DFT results

With r²SCAN, we obtain for PtIrPr [Imma] (-3% uniaxial deformation along [100]) a magnetic moment of 0.75 Bohr magnetons per atom.
Calculations on WMnBaO₆ [P312] (+2% uniaxial deformation along [112̄0]) with PBEsol+U yield a magnetic moment of 0.33 Bohr magnetons per atom.
With WC, we obtain for NiPtSi [F4̄3m] (using the PtPdSi cell parameters) (remark: doubtful) a magnetic moment of 0.00 Bohr magnetons per atom.
Calculations on β-Co2As2O7 [C2/m] (at 15 GPa) with optB88-vdW+U yield a magnetic moment of 0.55 Bohr magnetons per atom.
Calculations on PtNi3 [R-3m] (+4.5% shear strain between [1-100] and [0001]) with LDA yield a magnetic moment of 0.55 Bohr magnetons per atom. Measurements on unstrained Ni0.75Pt0.25 (alloy) find a saturation moment per atom of 0.44 μB.
With TASK, we obtain for Pt₂Co₃Fe [P2/m] a magnetic moment of 1.63 Bohr magnetons per atom.
With TASK, we obtain for ordered FeGa₀.₅Al₀.₅ [I4/mmm] a magnetic moment of 1.09 Bohr magnetons per atom.
With LDA (VWN), we obtain for Ru₂VZr [P4/mmm] a magnetic moment of 0.13 Bohr magnetons per atom.